Computed values

Q: What does r²SCAN+rVV10 give for tetragonal europium oxyiodide (EuOI) in P4/nmm (remark: the magnetic order is undecided)?
A: The highest magnetic moment on any atom is 6.04 μ_B, the magnetic polarization J is 0.95 T, the magnitude of the spin polarisation of the Fermi-level density of states is 97 % and the energy gain of the FM state over the most stable alternative spin configuration is 1 meV per magnetic atom.